(20-5) Bi3SbTe6 surface (space group No. 11)
functional: r2SCAN+rVV10
remark: may be polar
surface energy: 0.2 J/m2

TlMo6Se8 (space group R-3)
functional: r2SCAN
formation energy: -0.6 eV/atom

SrGeO2 (space group No. 59)
functional: r2SCAN+rVV10
shear modulus: 16 GPa
Young's modulus: 43 GPa

Cu2MoO4 (space group No. 141)
functional: HSEsol
calculated band gap: 2.8 eV

CdPdO2 (space group No. 53)
functional: r2SCAN
formation energy: -0.9 eV/atom

Mn3Al5 (space group P4/mmm)
functional: r2SCAN
spin polarisation of the current, negative for the minority spin: 0.00 %
lowest plasma frequency of any direction: 2.50 eV
highest plasma frequency of any direction: 4.00 eV
resistivity times mean free path: 19.8 10⁻¹⁶ Ω m²
resistivity times mean free path, along the best axis: 16.5 10⁻¹⁶ Ω m²
resistivity times mean free path, along the worst axis: 33.2 10⁻¹⁶ Ω m²

rocksalt strontium telluride (space group No. 225)
functional: a search for surface states (r2SCAN+rVV10)
calculated reach of empty surface states into the gap: 0.00 eV
calculated reach of filled surface states into the gap: 0.00 eV
calculated part of the gap that surface states fill: 0.00 eV

cubic perovskite strontium metasilicate
functional: HSE06
calculated band gap: 4.8 eV